With r2SCAN+rVV10, we obtain for Zr3IBr7 [#156] an energy cost of exfoliation per unit area (ΔE_exf) of 11.7 meV Å⁻², an exfoliation energy per atom of 51 meV per atom, a vacuum level difference between the two sides of the monolayer of 0.16 eV and a net magnetic moment of the monolayer of 2 μB per formula unit.
Calculations on Al2GaTe3 [#12] with r2SCAN+rVV10 yield an energy cost of exfoliation per unit area (ΔE_exf) of 13.8 meV Å⁻², an exfoliation energy per atom of 56 meV per atom and a monolayer ionization potential of 5.19 eV.
With r2SCAN+rVV10, we obtain for LiSO3Cl [#12] an energy cost of exfoliation per unit area (ΔE_exf) of 12.0 meV Å⁻², an exfoliation energy per atom of 33 meV per atom, a monolayer ionization potential of 8.16 eV, a 1L electron affinity of 2.32 eV and a layer thickness between outermost atomic planes of 6.85 Å.
Calculations on PtLi2Br6 [#162] with r2SCAN+rVV10 yield an energy cost of exfoliation per unit area (ΔE_exf) of 11.1 meV Å⁻², an exfoliation energy per atom of 45 meV per atom and an exfoliation energy for a more favorable stacking order of 13.2 meV Å⁻².
With r2SCAN+rVV10, we obtain for TaCrSe5 [#11] an energy cost of exfoliation per unit area (ΔE_exf) of 27.7 meV Å⁻², an exfoliation energy per atom of 73 meV per atom, a monolayer DOS at EF of 0.23 per eV per atom, a VB–CB overlap (monolayer) of 0.30 eV and a monolayer work function of 4.85 eV.
With r2SCAN+rVV10, we obtain for C11H11NO5Zn [P21] an energy cost of exfoliation per unit area (ΔE_exf) of 26.3 meV Å⁻², an exfoliation energy per atom of 32 meV per atom, a monolayer ionization potential of 5.35 eV and a 1L electron affinity of 1.23 eV.
With r2SCAN+rVV10, we obtain for Ba2RuRhGe2 [P-4m2] an energy cost of exfoliation per unit area (ΔE_exf) of 32.1 meV Å⁻², an exfoliation energy per atom of 99 meV per atom, a monolayer DOS at EF of 0.88 per eV per atom, a monolayer work function of 2.37 eV and a net magnetic moment of the monolayer of 0.46 μB per formula unit.
With r2SCAN+rVV10, we obtain for OsAg2Br6 [#148] an energy cost of exfoliation per unit area (ΔE_exf) of 15.9 meV Å⁻², an exfoliation energy per atom of 72 meV per atom and a monolayer ionization potential of 6.14 eV.
Calculations on MnCaCl4 [#10] with r2SCAN+U+rVV10 yield an energy cost of exfoliation per unit area (ΔE_exf) of 10.7 meV Å⁻², an exfoliation energy per atom of 46 meV per atom, an exfoliation energy for a more favorable stacking order of 11.3 meV Å⁻² and a monolayer ionization potential of 7.51 eV.
Calculations on HfVTe4 [P2/m] with r2SCAN+rVV10 yield an energy cost of exfoliation per unit area (ΔE_exf) of 19.4 meV Å⁻², an exfoliation energy per atom of 81 meV per atom, an exfoliation energy for a more favorable stacking order of 22.2 meV Å⁻², a monolayer DOS at EF of 0.33 per eV per atom and a monolayer work function of 5.22 eV.
Calculations on MnAt2 [#164] with r2SCAN+rVV10 yield an energy cost of exfoliation per unit area (ΔE_exf) of 14.4 meV Å⁻², an exfoliation energy per atom of 74 meV per atom and a monolayer ionization potential of 5.64 eV.
With r2SCAN+rVV10, we obtain for AlSiTe [R-3m] an energy cost of exfoliation per unit area (ΔE_exf) of 15.3 meV Å⁻², an exfoliation energy per atom of 35 meV per atom and a monolayer ionization potential of 5.12 eV.
Calculations on ZnCuSrBa [#160] with r2SCAN+rVV10 yield an energy cost of exfoliation per unit area (ΔE_exf) of 37.2 meV Å⁻², an exfoliation energy per atom of 157 meV per atom, an exfoliation energy for a more favorable stacking order of 37.6 meV Å⁻², a monolayer DOS at EF of 0.81 per eV per atom and a vacuum level difference between the two sides of the monolayer of 0.07 eV.
Calculations on V7Se12 [#12] with r2SCAN+rVV10 yield an energy cost of exfoliation per unit area (ΔE_exf) of 24.7 meV Å⁻², an exfoliation energy per atom of 39 meV per atom, an exfoliation energy for a more favorable stacking order of 25.5 meV Å⁻², a monolayer DOS at EF of 0.35 per eV per atom and a monolayer work function of 5.72 eV.
With r2SCAN+rVV10, we obtain for SbPoCl [#186] an energy cost of exfoliation per unit area (ΔE_exf) of 24.3 meV Å⁻², an exfoliation energy per atom of 125 meV per atom, a vacuum level difference between the two sides of the monolayer of 1.68 eV and a layer thickness between outermost atomic planes of 3.36 Å.
With r2SCAN+rVV10, we obtain for InCl [#63] an energy cost of exfoliation per unit area (ΔE_exf) of 20.6 meV Å⁻², an exfoliation energy per atom of 96 meV per atom, a monolayer ionization potential of 5.63 eV, a 1L electron affinity of 2.39 eV and a layer thickness between outermost atomic planes of 3.57 Å.
With r2SCAN+rVV10, we obtain for Ag3CdCl8 [C2/m] an energy cost of exfoliation per unit area (ΔE_exf) of 14.0 meV Å⁻², an exfoliation energy per atom of 59 meV per atom, a monolayer work function of 7.10 eV, a net magnetic moment of the monolayer of 2.89 μB per formula unit and a layer thickness between outermost atomic planes of 2.97 Å.
With r2SCAN+rVV10, we obtain for SiAs2Te4 [R-3m] an energy cost of exfoliation per unit area (ΔE_exf) of 22.7 meV Å⁻², an exfoliation energy per atom of 46 meV per atom and a monolayer ionization potential of 4.48 eV.
With r2SCAN+rVV10, we obtain for Bi2Mg [#129] an energy cost of exfoliation per unit area (ΔE_exf) of 177.5 meV Å⁻², an exfoliation energy per atom of 622 meV per atom, a monolayer DOS at EF of 0.47 per eV per atom, a monolayer work function of 5.08 eV and a layer thickness between outermost atomic planes of 10.12 Å.
Calculations on Bi2Ni [#164] with r2SCAN+rVV10 yield an energy cost of exfoliation per unit area (ΔE_exf) of 46.5 meV Å⁻², an exfoliation energy per atom of 211 meV per atom, a monolayer DOS at EF of 0.76 per eV per atom, a monolayer work function of 4.04 eV and a layer thickness between outermost atomic planes of 2.44 Å.
With r2SCAN+rVV10, we obtain for C12H8N2NaO8P [P-1] an energy cost of exfoliation per unit area (ΔE_exf) of 15.8 meV Å⁻², an exfoliation energy per atom of 16 meV per atom, a monolayer ionization potential of 6.10 eV and a 1L electron affinity of 3.38 eV.
With r2SCAN+rVV10, we obtain for ZrOF2 [#29] an energy cost of exfoliation per unit area (ΔE_exf) of 16.1 meV Å⁻², an exfoliation energy per atom of 26 meV per atom, an exfoliation energy for a more favorable stacking order of 20.1 meV Å⁻² and a monolayer ionization potential of 8.20 eV.
Calculations on CrSe2 [#164] with r2SCAN+rVV10 yield an energy cost of exfoliation per unit area (ΔE_exf) of 29.4 meV Å⁻², an exfoliation energy per atom of 105 meV per atom, a monolayer DOS at EF of 0.59 per eV per atom, a monolayer work function of 6.06 eV and a net magnetic moment of the monolayer of 2.29 μB per formula unit.
Calculations on Sn2Sb2Te4S [#164] with r2SCAN+rVV10 yield an energy cost of exfoliation per unit area (ΔE_exf) of 20.2 meV Å⁻², an exfoliation energy per atom of 36 meV per atom and a monolayer ionization potential of 4.76 eV.